First-principles data

PH3 on α-cristobalite SiO2(101) with 4.9 F/nm², adsorbed without dissociation, 0.61/nm² by r²SCAN+rVV10 => surface deformation energy 0.01 eV, E_def(adsorbate) 0.00 eV, ΔE_int of the deformed adsorbate and slab -0.26 eV, dispersion component of the adsorption energy from the nonlocal correlation functional -0.12 eV, ΔE_ZPE on adsorption 0.03 eV, largest harmonic wavenumber of the adsorbed species 2414 cm^-1
SiMe3(NMe2) adsorbed on bare Si(100), with buckled dimers (p(2×2)), coverage 0.85 per nm², intact by r²SCAN+rVV10 => surface deformation energy 0.45 eV, E_def(adsorbate) 0.45 eV, ΔE_int of the deformed adsorbate and slab -2.60 eV, dispersion component of the adsorption energy from the nonlocal correlation functional -0.51 eV
Ti(OMe)4 adsorbed on Si0.5Ge0.5(100)-(2×1), with one H on each dimer atom, adsorbed without dissociation, 0.82/nm² by r²SCAN+rVV10 (remark: one random arrangement of the alloy) => surface deformation energy 0.02 eV, E_def(adsorbate) 0.08 eV, ΔE_int of the deformed adsorbate and slab -0.67 eV, dispersion component of the adsorption energy from the nonlocal correlation functional -0.44 eV
TaF5/fluorinated α-Al2O3(0001) (15.3 bridging F nm⁻²), adsorbed without dissociation, 0.73/nm² by r²SCAN+rVV10 => surface deformation energy 0.05 eV, E_def(adsorbate) 0.12 eV, ΔE_int of the deformed adsorbate and slab -0.54 eV, dispersion component of the adsorption energy from the nonlocal correlation functional -0.27 eV, ΔE_ZPE on adsorption 0.02 eV, largest harmonic wavenumber of the adsorbed species 741 cm^-1
MoCl5 on m-HfO2(-111) bearing 2.3 singly coordinated OH, 2.3 bridging OH and 2.3 molecular H2O per nm², adsorbed without dissociation, 0.76/nm² by r²SCAN+rVV10 (remark: partly dissociated, with a bond stretched by over 18%; a bond of the surface opens) => surface deformation energy 4.69 eV, E_def(adsorbate) 1.99 eV, ΔE_int of the deformed adsorbate and slab -9.86 eV, dispersion component of the adsorption energy from the nonlocal correlation functional -0.60 eV, ΔE_ZPE on adsorption 0.03 eV, largest harmonic wavenumber of the adsorbed species 388 cm^-1
W(CO)6 adsorbed on TiN(111), with a full layer of O in the places of the next N, and H on one O in three, coverage 1.08 per nm², intact by r²SCAN+rVV10 (remark: an idealized termination) => surface deformation energy 0.01 eV, E_def(adsorbate) 0.01 eV, ΔE_int of the deformed adsorbate and slab -0.54 eV, dispersion component of the adsorption energy from the nonlocal correlation functional -0.32 eV